GGA-PBE gives Ru₂LaNaO₆ [Amm2, No. 38] ((001) in-plane biaxial strain of +3%) a mean atomic volume of 12.3 Å3/atom.